crystal  symmetry  functional  Ti3In–Hf3In mixing energy (I4/mmm endmembers as reference) [meV atom⁻¹]
orthorhombic Hf3Ti3In2  C222  r2SCAN+D3(BJ)-ATM  24.01